First-principles data

| formula | system | method | remark | result |
|---|---|---|---|---|
| Si–N bond-breaking reaction between HF and Si(NHSiH3)2(NH2)-NHSiH3 (silicon nitride in the cluster approximation) under aqueous conditions | 3 additional explicit H₂O, etchant at 1 mol L⁻¹, associative reaction path | PBE0-D3(BJ)/SMD//B3LYP-D4 | this method missed its lab check; the change with temperature is unreliable; probably overstates the barrier, as another protonated group would leave first; ωB97M-V's Si-N barriers are far below those from measured etch rates | base-10 logarithm of the per-bond Eyring rate in s⁻¹ at 80 °C and an etchant concentration of 1 mol L⁻¹ 2.9 |
| the aqueous cleavage of the Si-O bond of Si(OSiH3)3-OH (a cluster model of SiO2) by NH2O⁻ | 3 further explicit waters, etchant at 1 mol/L, associative path | PBE0-D3(BJ)/SMD//B3LYP-D4 | this method missed its lab check; the change with temperature is unreliable | base-10 logarithm of the per-bond Eyring rate in s⁻¹ at 80 °C and an etchant concentration of 1 mol L⁻¹ -2.0 |
| SiH2(SiH3)-H + H2SO5 reaction (aqueous Si-H oxidation, cluster model of Si) | one-step oxidation by 1 molar preassociated etchant with 3 added explicit waters | DLPNO-CCSD(T)/CBS//B3LYP-D4 plus ωB97M-V/SMD solvation | this method missed its lab check; the change with temperature is unreliable; B3LYP-D4 and ωB97M-V disagree, so the saddle may be misplaced | log10 of the reaction rate per bond in 1/s from the Eyring equation at 80 °C with the preassociated etchant complex at 1 M -5.2; log10 of the reaction rate per bond in 1/s from the Eyring equation at 130 °C with the preassociated etchant complex at 1 M -3.8 |
| the aqueous cleavage of the Cd-Se bond of Cd(OH)(H2O)2-SeH (a cluster model of CdSe) by HCl | 3 further explicit waters, etchant at 1 mol/L, its parts already together, a path on which the metal first binds the new group | PBE0-D3(BJ)/SMD//B3LYP-D4 | this method missed its lab check; the change with temperature is unreliable; the metal has fewer neighbors than in many solids, so may react far more easily than its film; the metal may hold too few waters; ωB97M-V's barriers on metals are below measured ones | log10 of the reaction rate per bond in 1/s from the Eyring equation at 80 °C with the preassociated etchant complex at 1 M 4.2 |